{"formula": "6H-ZnS", "sg": "P63mc", "case": "+2% biaxial strain in the (10-10) plane, other dimensions held", "xc": "HSE06", "calculated direct band gap [eV]": 3.079, "strain energy per atom [meV/atom]": 7.331, "avg. in-plane stress (+ = tension) [GPa]": 3.304, "expt.": "unstrained ZnS (6H, P63mc): band gap = 3.84 eV"}